First-principles data

Crystal  Space group  Case  Theory  Remark  ⁷³Ge Fermi contact hyperfine interaction [MHz]  Uniaxial part (A∥ − A_iso)/2 of the Ge-73 hyperfine tensor [MHz]
diamond-cubic germanium  No. 227  substitutional Fe, at the measured lattice, charge -2, spin 2, about D2d symmetry, nucleus: Ge with 4 Ge at 2.44 to 2.45 Å, 7.99 Å from the atom with the most spin, mean of 4 alike  hybrid DFT (HSE06)  the isotropic part lacks core polarization  -0.74  -0.03